Simulation summary

crystal, symmetry, system, method, "nearest-neighbour distance d_NN of Ag (neighbour: N), charge +1 [Å]", off-center displacement of Ag (charge state +1) [Å], "nearest-neighbour distance d_NN of Ag (neighbour: N), charge 0 [Å]", off-center displacement of Ag (charge state 0) [Å], "nearest-neighbour distance d_NN of Ag (neighbour: N), charge -1 [Å]", off-center displacement of Ag (charge state -1) [Å]
Si2CN4, "Aea2, No. 41", Ag dopant on a C site (Ag_C), DD-RSH-CAM, 2.18, 1.62, 2.04, 1.24, 1.93, 0.70